DFT results

r2SCAN+U run on tetragonal PaCr2SrO8 in I-4m2 finished: average Bader volume of Sr = 14.9 Å3, average Bader volume of Cr = 8.1 Å3, average Bader volume of Pa = 15.2 Å3, average Bader volume of O = 15.0 Å3
r2SCAN+rVV10 run on rhombohedral Y8Ge3AsTe3 in R-3m finished: average Bader volume of Y = 19.5 Å3, average Bader volume of Ge = 36.5 Å3, average Bader volume of As = 34.4 Å3, average Bader volume of Te = 41.5 Å3
r2SCAN+rVV10 run on Rb3K3HgBr8 in R-3m finished: average Bader volume of Rb = 28.9 Å3, average Bader volume of K = 22.2 Å3, average Bader volume of Hg = 21.8 Å3, average Bader volume of Br = 43.7 Å3
r2SCAN+rVV10 run on tetragonal Pb2Cs3I7 in I4/mmm finished: average Bader volume of Cs = 44.8 Å3, average Bader volume of Pb = 25.3 Å3, average Bader volume of I = 56.4 Å3
r2SCAN+rVV10 run on tetragonal Ga2AuCuTe4 in I-42m finished: average Bader volume of Cu = 16.7 Å3, average Bader volume of Au = 28.5 Å3, average Bader volume of Ga = 18.6 Å3, average Bader volume of Te = 35.8 Å3
r²SCAN run on monoclinic Pt2Ni8Si in C2/m finished: average Bader volume of Ni = 10.3 Å3, average Bader volume of Pt = 16.2 Å3, average Bader volume of Si = 10.9 Å3
r2SCAN+U+rVV10 run on monoclinic Ge2VI6 in C2/m finished: average Bader volume of Ge = 19.0 Å3, average Bader volume of V = 13.6 Å3, average Bader volume of I = 43.5 Å3
r2SCAN+U run on AcCo4O8 in C2/m finished: average Bader volume of Co = 7.0 Å3, average Bader volume of Ac = 25.2 Å3, average Bader volume of O = 13.0 Å3